Calculations on a C atom (bonded to H, C and 2 Co) of intact adsorbed dicobalt hexacarbonyl tert-butylacetylene on hydroxylated (-111) face of monoclinic-phase HfO2 bearing 2.3 terminal and 2.3 bridging OH groups per square nanometer (coverage = 0.76/nm2) with r²SCAN on r²SCAN+rVV10 geometries (remark: less sure, as electrons probably drifted into a level that the hole pulls down) yield a Bader atomic charge q(C) in the core-hole final state, hole charge counted of -1.22 e and a gain in QTAIM electron population of the adsorbate due to the core hole (exaggerates the charge transfer) of 0.13.
Calculations on a C atom (in a molecule with no bond to the surface; bonded to 3 H and N; one of 4 alike) of intact adsorbed Zr(NEtMe)4 on β-Si3N4 (0001) with surface densities of 6.0 nm⁻² for NH2 and 6.0 nm⁻² for NH (coverage = 0.67/nm2) with r²SCAN on r²SCAN+rVV10 geometries yield a Bader charge on C in the ground state of 0.40 e, a Bader atomic charge q(C) in the core-hole final state, hole charge counted of -0.76 e, a gain in QTAIM electron population of the adsorbate due to the core hole (exaggerates the charge transfer) of 0.06 and a highest minus lowest initial-state C 1s core-level shift (CLS) among like atoms of 0.24 eV.
Calculations on a C atom (in C6O5W; bonded to O and W, and to N of the surface) of reacted W(CO)6 (split into C6O5W (on Ga and N) and O (on Ga)) on bare GaN(10-10) (coverage 1.01 per nm²) with r²SCAN on r²SCAN+rVV10 geometries (remark: other products may be lower; less sure, as electrons probably drifted into a level that the hole pulls down) yield a Bader atomic charge q(C) in the core-hole final state, hole charge counted of 0.10 e and a gain in QTAIM electron population of the adsorbate due to the core hole (exaggerates the charge transfer) of 0.89.
Calculations on the (C_O + Ti_In) complex in bixbyite diindium trioxide (charge +1, on the In site with 6 O at 2.13 to 2.23 Å, atom: C with 1 O at 1.53 Å, 1 Ti at 1.94 Å and 2 In at 2.29 Å, part of the defect) with DFT (r2SCAN) yield a ground-state Bader charge of C of -0.70 e.
Calculations on a C atom (bonded to 3 H and C) of intact adsorbed Pt(MeCp)Me3 on amorphous Al2O3 with 7.2 F per nm² (coverage 0.90 per nm²) with r²SCAN on r²SCAN+rVV10 geometries (remark: one small patch, and a learned potential made the glass; the surface is metastable, as it has a lower form) yield a Bader charge on C in the ground state of 0.03 e, a Bader atomic charge q(C) in the core-hole final state, hole charge counted of -1.12 e and a gain in QTAIM electron population of the adsorbate due to the core hole (exaggerates the charge transfer) of 0.06.
Calculations on a C atom (in C9H15Pt; bonded to 3 H and Pt; 5.1 Å above the adsorbate-free surface's top heavy atom) of the adsorbed product of the step Pt(MeCp)Me3 → C9H15Pt* + H* (Pt(MeCp)Me3 dissociates at a C-H bond of the ring's methyl) on Pt(111), with a quarter layer of O in fcc hollows (2×2) (coverage 0.94 per nm²) with r²SCAN on r²SCAN+rVV10 geometries (remark: the program warned about the relaxation's electronic state; the product may have lower forms) yield a Bader charge on C in the ground state of -0.04 e.
Calculations on a C atom (bonded to 3 H and N; C-N 1.46 Å) of intact adsorbed Hf(NEtMe)4 on Ru(0001) slab with an ordered (2×2) overlayer of O adatoms in threefold hcp positions (¼ monolayer) (coverage = 0.57/nm2) with r²SCAN on r²SCAN+rVV10 geometries yield a Bader charge on C in the ground state of 0.34 e.